## amorphous InGaZnO$_4$, Ga atom (with a share of the trapped electrons; neighbours O at 1.89, 1.90 and 1.91 Å; nearest metal Zn at 2.56 Å; 1.7 Å from the defect) at an O vacancy (charge 0; the missing O was bonded to 1 In, 1 Ga and 1 Zn; nearest metals Ga at 1.7 Å, Zn at 1.8 Å, In at 2.4 Å, Zn at 3.2 Å and In at 3.4 Å)
LAK ΔSCF on r2SCAN geometries results
remark: not checked against measurements; a learned potential made the glass
Ga 2p XPS binding energy shift vs. the mean over Ga atoms in the defect-free film: -0.97 eV

## monoclinic gallium(III) oxide, Bi$_\text{Ga}$ defect, charge +2, on the Ga site with 6 O at 1.94 to 2.07 Å, atom: Ga with 6 O at 1.90 to 2.16 Å, 3.2 Å from the defect
HSE06 ΔSCF on r2SCAN geometries results
remark: such values missed their lab check, which had only other elements
Ga 2p core-level shift relative to the same site in the perfect crystal: 0.89 eV
Ga 2p core-level shift with respect to the site-averaged pristine bulk value: 0.85 eV